{"compound": "α-cristobalite SiO2(101) with 4.9 Cl per nm²", "system": "etch step (*O)3SiCl + HCl(g) + H2O(g) → (*O)2SiCl2 + *OH + H2O(g) (HCl breaking the Si-O back bond, with H2O as the proton's relay), 1.63 nm² cell", "method": "rev-vdW-DF2//r2SCAN+rVV10", "remark": "not checked against measurements", "E(slab with both reactants co-adsorbed) − E(slab) − ΣE(isolated molecules) [eV]": -0.59, "ΔE_rxn with reactants and products at infinite separation [eV]": 1.27, "rxn energy (sep. reactants → sep. products, best site found) [eV]": 0.20, "relative energy of the adsorbed product state (separated reactants = 0) [eV]": 0.87}
{"compound": "Ga DB backed by three N atoms near the interface of SiO2 with the polar faces of Al0.25Ga0.75N", "system": "0.6 Å into the Al0.25Ga0.75N from interface 1, the metal face, (0001), of Al0.25Ga0.75N against SiO2, total charge 0, reaction: among the atoms of Ga• + NH3, a step that breaks Ga-N and N-H and forms Al-N and Ga-H", "method": "RPBE", "remark": "one path at one site in one model; an end point may not be fully relaxed; the path dips below its end; not checked against measurements", "reaction energy [eV]": 0.85}
{"compound": "CH3OH* → CH3O* + H* on EtCp-precovered Ru(10-15) (1.8 EtCp/nm²)", "system": "slab cell with a surface area of 1.69 nm²", "method": "harmonic transition-state theory on rev-vdW-DF2", "remark": "this method missed its lab check on clean surfaces' barriers; any barrier to entering the layer is left out", "base-10 logarithm of the reaction probability per incident gas molecule at 300 °C, if not blocked by the layer": -0.3}
{"compound": "clean (100) surface of Si0.5Ge0.5 with a p(2×2) arrangement of buckled dimers", "system": "one impact of a neutral 35 eV Ar atom, incident along the normal, aimed at a point 0.1 Å from the highest Si atom, on a line that passes 0.10 Å from Si 0.9 Å below the top and 1.97 Å from Ge 3.1 Å below the top, slab at 0 K", "method": "r2SCAN molecular dynamics", "remark": "the slab is thin for this impact; one trajectory, not a mean", "Ar projectile depth at deepest penetration (from the topmost host atom, positive downward) [angstrom]": 0.10}
{"compound": "transition state for the gas-phase protolysis reaction SnCl4 + H2O2 → Sn(OOH)Cl3 + HCl", "system": "reaction path with spin multiplicity 1", "method": "ωB97X-D3(BJ)", "unsigned imaginary frequency ν_i [cm-1]": 553, "q_Hirshfeld (first reactant fragment) [e]": -0.03}
{"compound": "amorphous In-Zn-O with In:Zn = 1:5", "system": "O atom (bonded to 4 Zn; 2.65 Å from the defect) at an O vacancy (charge 0; the missing O was bonded to 1 In and 3 Zn; nearest metals Zn at 1.3 Å, Zn at 1.5 Å, Zn at 2.1 Å, In at 2.6 Å and In at 3.4 Å)", "method": "r2SCAN", "remark": "such values missed their lab check; a learned potential made the glass; includes a lasting rearrangement of the glass", "¹⁷O quadrupolar coupling constant C_Q [MHz]": -2.17, "electric-field-gradient (EFG) asymmetry η": 0.71}
{"compound": "ScAl", "space_group": "Pm-3m", "system": "vacancy-mediated migration of Bi, Bi substituting for Sc together with an Sc vacancy as the initial state, whose lowest-energy solute-vacancy complex places Bi on an Al site", "method": "r2SCAN", "remark": "not checked against measurements; the whole cell distorts, so it may depend on the cell's size; an upper bound; activation energies built on it missed their lab check", "E_m (3D) [eV]": 1.53, "maximum saddle-point energy of the dopant-moving jumps, with the lowest dopant–vacancy pair as zero [eV]": 1.51}
{"compound": "cyclo[CH(O)CHCHCHCH]_ads → Cp_ads + O_ads on the (111) facet of Cu", "method": "harmonic transition-state theory on r2SCAN+rVV10//rev-vdW-DF2", "remark": "the same calculation in rev-vdW-DF2 missed its lab check on barriers", "log10 of the rate constant of the forward reaction in s⁻¹ at 200 °C": 8.0, "log10 of the rate constant of the forward reaction in s⁻¹ at 300 °C": 9.0, "log10 of the rate constant of the forward reaction in s⁻¹ at 400 °C": 9.7, "log10 k_b (s⁻¹ per site, unit coverages) at 300 °C": 1.4}
{"compound": "the reaction hfac* + N2H4* → Hhfac* + NH2NH* on Rh(100)", "system": "Hhfac: hexafluoroacetylacetone (enol), hfac: hexafluoroacetylacetonate", "method": "harmonic transition-state theory on rev-vdW-DF2", "remark": "this method missed its lab check on barriers", "log10 k_b (s⁻¹ per site, unit coverages) at 300 °C": 9.4}
{"compound": "cubic Sc2O3", "space_group": "Ia-3", "system": "substitutional Fe on the Sc site (Fe_{Sc}), Wyckoff 8a site, 6-fold coordinated by O, mean neighbour distance 2.12 Å", "method": "HSE06", "remark": "this method missed its lab check", "lower end of the stable charge-state range [e]": -1}
{"compound": "rhombohedral LaAlO3", "space_group": "R-3c", "system": "substitutional N on the O site complexed with substitutional F on the O site (N_{O}–F_{O}), global-minimum configuration found for each charge state", "method": "r2SCAN", "remark": "rough, as the host's stress is far from linear; not checked against measurements", "relaxation volume of the defect with charge 0 [Å^3]": 3.1, "strain derivative of the formation energy in charge state 0 under tensile biaxial strain in the (001) plane [meV/%]": -55, "strain sensitivity of the defect formation energy under [100] uniaxial tensile stress, signed minimum over orientations (q = 0) [meV/%]": -37, "dE_f/dε for uniaxial stress ∥ [100] (ε > 0 in tension, q = 0, max. over orientations) [meV/%]": 30}
{"compound": "AuAl2", "space_group": "Fm-3m", "system": "substitutional Pd on the Au site (Pd_{Au})", "method": "r2SCAN", "remark": "not checked against measurements", "defect formation energy of dissolved Pd, chemical potentials fixed by bulk Pd and bulk Au [eV]": -0.52}